- Ta-Co compound Ta2Co in I4/mcm, #140, (110)-plane biaxial strain: -2%: r2SCAN meta-GGA strain-induced change in total energy 12.59 meV/atom, direction-averaged in-plane stress σ_ip (positive for tension) -6.765 GPa
- HfAuAl in Amm2: GGA-PBEsol (remark: doubtful: it relaxed to a cell whose proportions differ from the given one's by over 8%) mean atomic volume 17.7 Å3/atom